Simulation summary

[LDA + Kubo-Greenwood on PBEsol geometries] NiAl (Pm-3m), randomly placed W atoms on Al sites, 2.8 per 100 lattice sites, or 6% of the Al sites, atoms at rest, averaged over directions: residual resistivity ρ_0 = 48.3 micro-ohm cm, specific residual resistivity of the defects ρ_0/c = 17 μΩ cm per % of sites
[DFT (PBEsol)] perovskite BaTiO3 with 1 Sc for Ti and 1 F for O in 8 formula units, lowest arrangement found, stress-free, space group Cm, pseudocubic axes a ≤ b ≤ c (remark: not checked against measurements; the cell is polar, so this may be a frozen ferroelectric's response; includes local shifts around the defects): ionic polarization P_ion (nominal charges) = 21.3 μC/cm²
[r2SCAN meta-GGA] InP (No. 216), P-site O in the core of the 30° P-core Shockley partial, Burgers vector 1/6⟨112⟩, line along ⟨110⟩, glide plane (111), core structure: glide set, with its core atoms paired along the line, one defect per 16.7 Å of line: nearest-neighbour distance of O in the bulk, charge state +1 = 2.35 Å, Löwdin atomic charge on O in the bulk (q = +1) = -0.72 e
[LAK on r2SCAN geometries] amorphous oxide with a metal composition of In:Ga:Zn = 1:3:6, O atom (bonded to 1 Ga and 2 Zn at 1.85 to 1.96 Å), undefected host, quenched structure no. 5 (remark: such values missed their lab check; a learned potential made the glass): C_Q(¹⁷O) = 4.52 MHz
[r2SCAN meta-GGA] amorphous oxide of Ga and Zn in the atomic ratio 2:1, O atom (bonded to 1 Ga and 2 Zn; 3.33 Å from the defect) at an O vacancy (charge 0; the missing O was bonded to 2 Ga and 1 Zn; nearest metals Ga at 1.4 Å, Ga at 1.7 Å, Zn at 2.1 Å, Ga at 3.5 Å and Ga at 3.8 Å) (remark: such values missed their lab check; a learned potential made the glass): C_Q(¹⁷O) = 5.53 MHz, quadrupole asymmetry parameter η = 0.49
[RPBE//r2SCAN+rVV10] clean (1-102) face of α-phase Al2O3, etch step SF4(g) → F (on 1 Al) + SF3 (on 1 O) (SF4 breaking its S-F bond), computational cell spanning 1.22 nm² in the surface plane (remark: not checked against measurements): E(product) − E(separated reactants) = -0.81 eV
[r2SCAN+rVV10 on r2SCAN geometries] m-HfO2(-111) fluorinated to 18.3 F atoms/nm², one impact of a neutral 25 eV Ar atom, incident along the normal, on a line that passes 1.88 Å from F 1.8 Å above the top and 1.18 Å from F 1.2 Å above the top, slab at 0 K (remark: not checked against measurements; a longer run might end differently; one trajectory, not a mean; too near zero to tell its sign): net energy change of the relaxed slab plus any departed species at rest, relative to the pristine slab and the free projectile = 0.09 eV
[r2SCAN+rVV10] isolated slab with 2 metal-atom layers built from bulk P42/nmc ZrO2 in the (001) orientation, hkl in the 3.6 × 3.6 × 5.2 Å cell setting, 2 H2O/26 Å² adsorbed on each face (remark: not checked against measurements; it may have no barrier to the lower form; only metastable): in-plane cation–anion polar displacement magnitude δ_∥ at the film center = 0.032 Å, magnitude of the out-of-plane cation–anion polar displacement at the film center = 0.007 Å
[LAK on r2SCAN geometries] amorphous oxide with a metal composition of In:Ga:Zn = 3:2:1, Ga atom (bonded to 5 O; 2.94 Å from the defect) at interstitial H (charge -1; as H on metal; nearest metals In at 1.9 Å, In at 2.2 Å, In at 2.7 Å, In at 2.8 Å and Ga at 2.9 Å) (remark: such values missed their lab check; a learned potential made the glass; usually not the lowest form at this charge): nuclear quadrupole coupling constant C_Q of ⁷¹Ga = 14.7 MHz
[LAK on r2SCAN geometries] amorphous oxide with a metal composition of In:Ga:Zn = 1:2:1, O atom (bonded to 1 In and 3 Zn; 3.23 Å from the defect) at an O vacancy holding one H (charge +1; as H on metal; the missing O was bonded to 2 In, 1 Ga and 1 Zn; nearest metals Zn at 2.0 Å, In at 2.2 Å, In at 2.3 Å, Ga at 2.5 Å and In at 3.3 Å) (remark: such values missed their lab check; a learned potential made the glass; the sign means little, as η is near 1): C_Q(¹⁷O) = 2.11 MHz
[r2SCAN meta-GGA] GaSb (space group F-43m) doped with Be to 1.1×10²¹ cm⁻³ (6.25% substitution of Ga), periodically repeated neutral impurity, at the pure host's r2SCAN+rVV10 lattice constants, SOC not included (remark: the same calculation in HSE06 missed its lab check): blue shift of the absorption edge = 0.789 eV, optical effective mass of the valence-band holes = 0.353 mₑ, plasma energy E_p without background dielectric screening = 2.07 eV
[binary-encounter-Bethe (BEB) theory on G0W0 levels//ωB97X-D3(BJ)] gaseous SiOI, name: iodooxosilicon (remark: not checked against measurements): ⟨σ_ion v⟩ for Maxwellian electrons at kT_e = 2 eV = 3.1e-16 m³/s, ⟨σ_ion v⟩ for Maxwellian electrons at kT_e = 3 eV = 2.5e-15 m³/s, ⟨σ_ion v⟩ for Maxwellian electrons at kT_e = 5 eV = 1.6e-14 m³/s, ⟨σ_ion v⟩ for Maxwellian electrons at kT_e = 10 eV = 7.6e-14 m³/s
[BEEF-vdW on rev-vdW-DF2 geometries] clean MgO(100) surface, ordered monolayer of the thiol C10H5F17S (R-SH → RS* + H*, R = 1H,1H,2H,2H-perfluorodecyl, H* on a surface anion) (remark: this kind of calculation missed its lab check; at one density or more, protons moved, so the layer isn't quite the equation's product): surface coverage that minimizes the energy per molecule (out of 2.84, 3.25 and 3.79) = 3.79 molecules/nm²
[HSE06 on r2SCAN geometries] Ge (No. 227), N substituting for Ge at the Lomer dislocation, Burgers vector 1/2⟨110⟩, line along ⟨110⟩, glide plane (001), core structure: 5/7 ring, one defect per 16.1 Å of line (remark: the same calculation in r2SCAN missed its lab check in Si; an electronic state is unsure; the crystal between the cell's cores is strongly sheared): E_b to the dislocation (E_b > 0 attractive), E_F − E_VBM = 0.05 eV = 2.14 eV, E_b to the dislocation (E_b > 0 attractive), E_F − E_VBM = 0.14 eV = 2.14 eV
[HISS] O₂Si≡Si• centre near the SiO2/Si(110) interface, 1.4 Å into the amorphous SiO2 from interface 1, total charge 0, reaction: Si-H + NH3 → Si-NH2 + H2 (remark: one path at one site in one model; an end point may not be fully relaxed; the path dips below its start; not checked against measurements): energy of reaction (final minus initial state) = -1.21 eV
[HSE06-D3//r2SCAN+rVV10] hexafluorobutadiene adsorbed on bare hexagonal La2O3(0001), adsorbed as the whole molecule, 0.83 per square nanometre (remark: not checked against measurements; at best metastable, as a reacted form is lower in r2SCAN+rVV10): ΔE_ads (negative means binding) = -1.92 eV
[HSE06 hybrid DFT] wurtzite GaN (P63mc), Zn on Ga's site next to Zn on Ga's site, charge -1, spin 1/2, about Cs symmetry, nucleus: N with 3 Ga at 1.92 to 1.93 Å and 1 Zn at 2.02 Å, 3.21 Å from the atom with the most spin, mean of 2 alike: isotropic ¹⁴N hfcc = 8.97 MHz, ¹⁴N anisotropic hyperfine constant b (A∥ = a + 2b) = 5.24 MHz, net spin within the atom's Voronoi cell = 0.100 electrons, s-projected spin magnetization within the atom's PAW sphere = 0.004 electrons, p-projected spin magnetization within the atom's PAW sphere = 0.072 electrons
[RPBE + harmonic transition-state theory on rescaled r2SCAN geometries and vibrations] TaN (No. 189), helium diffusing interstitially, fastest direction: [001] (remark: not checked against measurements; most of the impurity would be trapped at vacancies, so a measured diffusivity would be lower): common logarithm of the diffusion constant in m² s⁻¹ at 100 °C = -8.6, common logarithm of the diffusion constant in m² s⁻¹ at 400 °C = -7.8, common logarithm of the diffusion constant in m² s⁻¹ at 800 °C = -7.4, Arrhenius activation energy E_a of diffusion at 400 °C = 0.12 eV, log10 D_0 (D_0 in m²/s, T = 400 °C) = -6.8
[HSE06-D3(BJ)//r2SCAN+rVV10] non-crystalline Si2N2O with functional groups at areal densities of 1.7 nm⁻² (NH2), 3.4 nm⁻² (OH) and 3.4 nm⁻² (NH), etch step (*N)(*O)2SiF + HCl(g) → (*N)(*O)SiClF + *OH (HCl breaking the Si-O back bond), initial Si coordination: F 1.59, O 1.62, O 1.62, N 1.70 Å, 1.62 Å bond broken, cell area 1.18 nm² (remark: r2SCAN+rVV10 missed its lab check on barriers; its edge-sharing tetrahedra may be unusually reactive; one patch of a glass that a learned potential made; one site of one small amorphous model; the surface is metastable, as it has a lower form): barrier height relative to the separated reactants = 0.61 eV, reverse activation energy = 0.43 eV
[r2SCAN meta-GGA] wurtzite AlN (P63mc), Be on Al's site next to a vacancy of N, charge 0, Cs symmetry, atom: the defect's Be, with 3 N as neighbours: Einstein wavenumber ν̃_E in the stiffest direction with the remaining atoms held fixed = 658 cm^-1, second-highest vibrational wavenumber from the single-atom partial Hessian (all other atoms frozen) = 646 cm^-1, Einstein wavenumber along the softest principal axis (all other atoms fixed) = 490 cm^-1
[r2SCAN meta-GGA] amorphous In-Ga-Zn oxide (In:Ga:Zn = 1:1:2), O atom (bonded to 4 In; 3.96 Å from the defect) at an O vacancy (charge +2; the missing O was bonded to 2 In and 2 Zn; nearest metals Zn at 1.8 Å, In at 2.3 Å, In at 2.3 Å, Zn at 2.8 Å and Ga at 3.3 Å) (remark: such values missed their lab check; a learned potential made the glass): C_Q(¹⁷O) = 1.03 MHz, quadrupole asymmetry parameter η = 0.31
[ωB97M-V//ωB97X-D3(BJ)] gas-phase dissociation MgCp(SiH3)⁺ → MgCp + SiH3⁺ (remark: not checked against measurements): 0 K dissociation energy = 2.41 eV
[ωB97X-D3(BJ)] gas-phase metathesis reaction Ti(N(CH3)2)4 + SiH(CH3)3 ⟶ TiH(N(CH3)2)3 + Si(CH3)3(N(CH3)2): R_Ti–N (reacting bond in reactant 1) = 1.90 Å, Mayer bond order in reactant 1 of the Ti–N bond involved in the reaction = 0.96, net charge on the Ti atom in reactant 1 by Hirshfeld partitioning = 0.51 e, length of the reacting Si–H bond in the second reactant = 1.49 Å, MBO of the reacting Si–H bond in reactant 2 = 0.94, q_Hirshfeld(Si) in reactant 2 = 0.36 e
[PBE0-D3(BJ) on r2SCAN+rVV10 geometries] Zn2SiO4 in the amorphous state, reaction Si-O + NH3 → Si-NH2 + H-O of one molecule with one Si-O bond, breaking one 1.65 Å bond picked to give a low-energy product, where the target Si has 4 bonds to O and the outgoing O has 1 to Si and 2 to Zn, the breaking one meeting the others at 119° and 123° (remark: a learned potential made the glass): calculated E_g(Γ) before the molecule arrives = 4.85 eV, calculated supercell band gap at Γ with the unreacted molecule nearby = 4.74 eV, calculated HOMO–LUMO gap of the transition-state cell at Γ = 4.58 eV, calculated supercell band gap at Γ in the product state = 4.72 eV